First-principles data

* CuPN₂ (space group I4̄2d), niobium atom occupying a copper lattice site, on 1 of 10 sublattice sites: PBEsol total spin moment per cell 3.926 μB, maximum local spin moment 1.458 μB
* ordered In₀.₂₅Al₀.₇₅N (space group Pm), carbon atom occupying a nitrogen lattice site (site 4 of 4), doped with 6.25% carbon: r2SCAN+rVV10 total spin moment per cell 1 μB, maximum local spin moment 0.313 μB
* Ni₂AlO₄ (space group I4₁/amd), silicon atom occupying an aluminum lattice site, on 1 of 4 sublattice sites: HISS total spin moment per cell 13 μB
* Cd₆S₅Se (space group P1), arsenic atom occupying a sulfur lattice site (site 2 of 3), on 1 of 15 sublattice sites: PBEsol (remark: doubtful) total spin moment per cell 0.237 μB, maximum local spin moment 0.063 μB
* Rb₃LuF₆ (space group C2/m), oxygen atom occupying a fluorine lattice site (3-fold site), on 1 of 18 sublattice sites: r2SCAN total spin moment per cell 1 μB, maximum local spin moment 0.883 μB
* Ca₃NbN₃ (space group Cmcm), carbon atom occupying a nitrogen lattice site (6-fold site), on 1 of 12 sublattice sites: r2SCAN+rVV10 (remark: doubtful: the cells may be in different spin or electronic states, so their differences needn't come from the stated change) total spin moment per cell 0.333 μB, maximum local spin moment 0.081 μB
* MgVO₃ (space group Cmcm), phosphorus atom occupying a magnesium lattice site, on 1 of 6 sublattice sites: r2SCAN total spin moment per cell 7 μB, maximum local spin moment 1.600 μB
* Co2FeAl (space group Fm-3m), Sb substituting for Fe, 1 in 8: r2SCAN+rVV10 total spin moment per cell 37.05 μB, maximum local spin moment 2.986 μB
* AgBC₄N₄ (space group P4̄3m), chromium atom occupying a silver lattice site, on 1 of 4 sublattice sites: PBEsol total spin moment per cell 5 μB, maximum local spin moment 3.172 μB
* scheelite-type HfGeO₄, ruthenium atom occupying a hafnium lattice site, on 1 of 4 sublattice sites: r2SCAN total spin moment per cell 2 μB
* CoAgCu3 (space group I4mm), neutral Cu vacancy (next to 4 Ag, 4 Co and 4 Cu), 25-atom cell: r2SCAN total spin moment per cell 9.383 μB, maximum local spin moment 1.948 μB
* wolframite-type ScTaO₄ (space group P2/c), selenium atom occupying a tantalum lattice site, on 1 of 4 sublattice sites: r2SCAN total spin moment per cell 1 μB, maximum local spin moment 0.151 μB